First-principles data

Crystal, System, Functional, Remark, Result
α-quartz silicon dioxide, "P_Si-Sn_Si associate, μ_tot(q = +1) = 0 μB, μ_tot(q = 0) = 1 μB", HSE06, such energies were too low in their lab check, vertical emission energy if radiative (electron capture at charge +1) 1.23 eV; vertical photoionization energy (electron release from charge 0) 5.03 eV; vertical emission energy if radiative (hole capture at charge 0) 2.79 eV; vertical photoionization energy (hole release from charge +1) 6.59 eV
reaction Al(CH3CH(CH2)CH3)3* → Al(CH3CH(CH2)CH3)2* + CH3CH(CH2)CH3* on Al-terminated θ-CuAl2(001) precovered with 1.1 iPr-amd per nm², "1.83 nm² cell, iPr-amd: N,N'-diisopropylacetamidinate", harmonic transition-state theory on optB88-vdW//rev-vdW-DF2, "the same calculation in rev-vdW-DF2 missed its lab check on clean surfaces' barriers; the layer rearranges into a higher form than its reference, and a lower one may exist; the barrier may be far too high, as the top wasn't joined to the reactant; any barrier to entering the layer is left out; no saddle, as the path falls straight to the products; may be too fast, as any rise to the separated fragments isn't counted", "log10 of the reaction probability per collision from the gas (300 °C, if the layer doesn't block it) -4.2"
amorphous SiO_x network with stoichiometry x = 1.75 (represented by Si₄₀O₇₀), "one N2 molecule, at one cell's bottleneck, in a ring of 8 Si and 8 O atoms, centred 2.34 Å from the nearest atom of the undisturbed glass, closest contact N to O 2.64 Å", transition-state theory on r²SCAN+rVV10, not checked against measurements; the glass is a bond-switching model; uncertain by an order of magnitude or more; a real film may be far more permeable, "log10 of the permeability in mol/(m s Pa) (that cell's, dilute gas, 25 °C) -20.4; log10 of the permeability in mol/(m s Pa) (that cell's, dilute gas, 200 °C) -18.3; log10 of the permeability in mol/(m s Pa) (that cell's, dilute gas, 400 °C) -17.2; log10 of the permeability in mol/(m s Pa) (that cell's, dilute gas, 900 °C) -15.9"
nitrogen at the symmetric [1̄11] tilt boundary Σ7 (321) of fcc iridium, GB solute coverage = 1.21 atoms nm⁻², RPBE, the same calculation in r2SCAN missed its lab check, segregation energy from its most stable site in bulk Ir (negative if bound) (most stable site) -1.00 eV
H-terminated Si(100)-(2×1) (one H per dimer atom), "etch step (*Si)2(*SiH)Si• + CH2F2(g) → (*Si)2(*SiH)SiF + CH2F(g) (the dangling bond taking F from CH2F2), 1.18 nm² supercell", transition-state theory on HSE06-D3(BJ)//r²SCAN+rVV10 with a ωB97M-V cluster correction, r2SCAN+rVV10 missed its lab check on barriers; semilocal DFT tends to lower or remove radicals' barriers, "log10 of the rate of crossing the barrier in s⁻¹ (from the gas at 1 Torr, per free site, 25 °C) -16.2; log10 of the rate of crossing the barrier in s⁻¹ (from the gas at 1 Torr, per free site, 250 °C) -8.0; log10 of the rate of crossing the barrier in s⁻¹ (from the gas at 1 Torr, per free site, 600 °C) -3.4; log10 of the rate constant of crossing the barrier in s⁻¹ (from the adsorbed state, 25 °C) -8.4; log10 of the rate constant of crossing the barrier in s⁻¹ (from the adsorbed state, 250 °C) 0.6"
amorphous In-Ga-Zn oxide (In:Ga:Zn = 2:1:1), "In atom (neighbours O at 2.04, 2.10, 2.13, 2.16 and 2.23 Å; nearest metal In at 3.04 Å; 4.28 Å from the defect) at an O vacancy (charge +1; the missing O was bonded to 2 In, 1 Ga and 1 Zn; nearest metals Ga at 2.2 Å, Zn at 2.2 Å, In at 2.4 Å, In at 2.7 Å and In at 3.2 Å)", r2SCAN, a learned potential made the glass; this form is never the stable one in HSE06, net s spin on the atom (in its PAW sphere) 0.002 electrons; net p spin on the atom (in its PAW sphere) 0.000 electrons; net d spin on the atom (in its PAW sphere) 0.000 electrons
aqueous Si-Si cleavage reaction between HF and the Si(OH)₃-SiH₂F cluster model of silicon, "1 M etchant, 3 more waters treated explicitly, associative channel", PBE0-D3(BJ)/SMD//B3LYP-D4, this method missed its lab check, "Gibbs energy barrier at 25 °C (largest rise from the reactants or any minimum reached first) 79.8 kJ/mol; log10 of the Eyring rate per bond in s⁻¹ (25 °C, 1 mol/L of etchant) -1.2"
Si–O scission in Si(OH)₃-OH by H₃PO₄(aq), "1 M etchant, 6 more waters treated explicitly, associative channel", ωB97M-V/SMD//B3LYP-D4, this method missed its lab check, Gibbs energy of the product complex relative to the separated reactants (25 °C) 15.7 kJ/mol
antipolar orthorhombic (Pbca) HfO2 with Al on 12.5% of the cation sites and compensating vacancies on 3.12% of the O sites, "clamped to the polar phase's (001) plane at 0% biaxial strain, in its own lowest orientation, one quasi-random Hf28Al4O62 cell", HSE06 on r²SCAN+rVV10 geometries, not checked against measurements; a more distorted form of the stress-free polar phase is lower, highest filled level relative to the polar Pca21 film's (aligned at the anions) 0.08 eV; lowest empty level relative to the polar Pca21 film's (aligned at the anions) 0.13 eV
amorphous TiSi₂O₆ network, "one triplet O2 molecule, site of lowest insertion energy in one supercell, nearest atom of the unperturbed glass 3.09 Å from its center, tightest contact O–O 3.04 Å", r²SCAN on r²SCAN+rVV10 geometries, not checked against measurements; a learned potential made the glass; the search can miss sites where the gas takes an electron or reacts, "solution energy (from the free gas, negative if bound) -0.11 eV"
bare GaAs(110) surface, "reaction WF6 → WF5* + F* (dissociative adsorption), surface cell area 1.35 nm²", transition-state theory on r²SCAN+rVV10, this method missed its lab check on barriers, "log10 of the rate of crossing the barrier in s⁻¹ (from the gas at 1 Torr, per free site, 100 °C) -1.3; log10 of the rate of crossing the barrier in s⁻¹ (from the gas at 1 Torr, per free site, 200 °C) -0.8; log10 of the rate of crossing the barrier in s⁻¹ (from the gas at 1 Torr, per free site, 300 °C) -0.5; log10 of the rate of crossing the barrier in s⁻¹ (from the gas at 1 Torr, per free site, 400 °C) -0.2; log10 of the rate constant of crossing the barrier in s⁻¹ (from the adsorbed state, 100 °C) 4.2; log10 of the rate constant of crossing the barrier in s⁻¹ (from the adsorbed state, 200 °C) 6.0"
gas-phase ligand-exchange reaction WH₂Cl₃ + SiH₄ → WH₃Cl₂ + SiH₃Cl, -, ωB97M-V//ωB97X-D3(BJ), -, Eckart tunneling factor at the highest transition state (100 °C) 1; Eckart tunneling factor at the highest transition state (200 °C) 1; Eckart tunneling factor at the highest transition state (300 °C) 1; Eckart tunneling factor at the highest transition state (400 °C) 1
indium(III) phosphide, "P_In, μ_tot(q = +2) = 0 μB, μ_tot(q = +1) = 1 μB", HISS, such values missed their lab check, "relaxation energy (charge +2, from the geometry of charge +1) 0.75 eV; Huang Rhys factor (charge +2, from the geometry of charge +1) 31; effective phonon energy (charge +2, along the +2/+1 configuration coordinate) 24 meV; relaxation energy (charge +1, from the geometry of charge +2) 0.38 eV; Huang Rhys factor (charge +1, from the geometry of charge +2) 25; effective phonon energy (charge +1, along the +2/+1 configuration coordinate) 14 meV"
the reaction PH3* → PH2* + H* on Al-terminated NiAl(100), -, optB88-vdW//rev-vdW-DF2, the same calculation in rev-vdW-DF2 missed its lab check, activation barrier from the adsorbed reactant 0.37 eV; energy of the transition state relative to the gas-phase reactant -0.52 eV
"tetragonal HfO₂:Sc,P (P42/nmc, 6.25% Sc and 6.25% P relative to all cations)", "fully relaxed, single Hf₂₈Sc₂P₂O₆₄ SQS", HSE06 on r²SCAN+rVV10 geometries, "the same calculation in r2SCAN+rVV10 missed its lab check; the tetragonal cell is distorted, and is tetragonal only on average", energy relative to the polar Pca21 phase -85.0 meV per formula unit
orthorhombic (Pca2_1) Hf₀.₅Zr₀.₅O₂(001) ferroelectric capacitor with Mo(110) electrodes at zero bias, "d = 8 cation planes, ordered, bcc Mo strained to the film, ideal abrupt interfaces, one domain, P counted from cubic fluorite, top interface with V in place of all outermost cations and 1/2 extra O per outermost cation, polarized away from the top interface", PBEsol on r²SCAN+rVV10 geometries, not checked against measurements; sensitive to spin, shift of the top interface's electron barrier from the stoichiometric interface's 0.57 eV